First-principles data

Compound, Space group, Method, Remark, ΔH_mix relative to ZnTa2N4 (Fd-3m) and ZnNb2N4 (Fd-3m) [meV atom⁻¹]
NbTaZnN4, "Imma, #74", MACE-MPA-0 (machine-learned potential), doubtful: the cell and its end members may not have kept one structure, 0.326
ordered ZnTa1.5Nb0.5N4, "R-3m, #166", MACE-MPA-0 (machine-learned potential), doubtful: the cell and its end members may not have kept one structure, 0.384
ordered ZnTa0.5Nb1.5N4, "R-3m, #166", LDA, doubtful: the cell and its end members may not have kept one structure, 0.619